Within SevenNet-0 (machine-learned potential), RuNi2AgAl4 in P4/mmm is found to have a lowest q = 0 optical phonon frequency ν_opt (minus sign if imaginary) of 58.34 cm-1.

W6IrAl in Pm-3 was studied in PET-OMat-S (machine-learned potential), where its lowest q = 0 optical phonon frequency ν_opt (minus sign if imaginary) equals 98.62 cm-1.